Within r2SCAN on HSE06 geometries, the Zn(Al)–Y(Al) complex in AlN (charge 0, spin 1/2, about Cs symmetry, nucleus: N with 3 Al at 1.85 to 1.87 Å and 1 Zn at 1.97 Å, 3.08 Å from the atom with the most spin, mean of 2 alike) is found to have a ¹⁴N nuclear quadrupole coupling constant of 1.04 MHz and a net unpaired spin inside the atomic Voronoi polyhedron of 0.081 electrons.

Within r2SCAN on HSE06 geometries, the N(i)–Fe(Ga) complex in GaN (charge 0, spin 2, about Cs symmetry, nucleus: N with 1 N at 1.31 Å, 1 Fe at 1.77 Å and 1 Ga at 1.86 Å, part of the defect, 1.77 Å from the atom with the most spin) is found to have a ¹⁴N nuclear quadrupole coupling constant of -3.44 MHz and a net unpaired spin inside the atomic Voronoi polyhedron of 0.235 electrons.

Os(Si) in β-Si3N4 (charge +1, spin 1/2, about Cs symmetry, nucleus: N with 2 Si at 1.73 to 1.75 Å and 1 Os at 1.88 Å, 1.88 Å from the atom with the most spin, mean of 2 alike) was studied in DD-PBE0 on HSE06 geometries (remark: the sign means little, as η is near 1), where its ¹⁴N nuclear quadrupole coupling constant equals -1.55 MHz.

Within PBEsol on HSE06 geometries, the Va(N)–Si(B) complex in BN (No. 216) (charge 0, spin 1, about C3v symmetry, nucleus: N with 4 B at 1.54 to 1.57 Å, 2.8 Å from the atom with the most spin, mean of 6 alike) (remark: the sign means little, as η is near 1) is found to have a ¹⁴N nuclear quadrupole coupling constant of 0.20 MHz.

The Va(O)–N(O) complex in zircon-type ZrSiO4 (charge 0, spin 1/2, about Cs symmetry, nucleus: N with 1 Si at 1.64 Å and 2 Zr at 2.11 to 2.12 Å, part of the defect, 1.64 Å from the atom with the most spin) was studied in r2SCAN on HSE06 geometries (remark: this charge is never the stable one), where its ¹⁴N nuclear quadrupole coupling constant equals 1.08 MHz and its net unpaired spin inside the atomic Voronoi polyhedron equals 0.111 electrons.

Within r2SCAN on HSE06 geometries, the N(O)–N(O) complex in cubic Y2O3 (No. 206) (charge +3, spin 1/2, about C1 symmetry, nucleus: N with 1 N at 1.18 Å and 3 Y at 2.42 to 2.78 Å, part of the defect, 1.18 Å from the atom with the most spin) is found to have a ¹⁴N nuclear quadrupole coupling constant of 4.96 MHz and a net unpaired spin inside the atomic Voronoi polyhedron of 0.422 electrons.

The Ti(Mg)–N(O) complex in MgO (charge 0, spin 1/2, about C4v symmetry, nucleus: N with 1 Ti at 1.89 Å and 5 Mg at 2.12 to 2.16 Å, part of the defect, 1.89 Å from the atom with the most spin) was studied in r2SCAN on HSE06 geometries, where its ¹⁴N nuclear quadrupole coupling constant equals -0.90 MHz and its net unpaired spin inside the atomic Voronoi polyhedron equals -0.037 electrons.

Within r2SCAN on HSE06 geometries, the N(O)–C(O) complex in ferroelectric orthorhombic HfO2 (charge 0, spin 1/2, on the O site with 4 Hf at a mean 2.18 Å and the O site with 4 Hf at a mean 2.18 Å, about C1 symmetry, nucleus: N with 1 C at 1.45 Å and 4 Hf at 2.13 to 2.53 Å, part of the defect, 1.45 Å from the atom with the most spin) (remark: the electron may be partly the host's own; the sign means little, as η is near 1) is found to have a ¹⁴N nuclear quadrupole coupling constant of -2.74 MHz.

The Va(In)–N(O) complex in InGaZnO4 (No. 10) (Ga and Zn ordered in rows, charge -1, spin 1/2, on the In site with 6 O at a mean 2.19 Å and the O site with 1 Ga and 3 In at a mean 2.15 Å, about C1 symmetry, nucleus: N with 1 O at 1.35 Å, 1 Ga at 2.00 Å and 1 In at 2.23 Å, part of the defect and with the most spin) was studied in PBEsol on HSE06 geometries (remark: this charge is never the stable one; the sign means little, as η is near 1), where its ¹⁴N nuclear quadrupole coupling constant equals -4.19 MHz.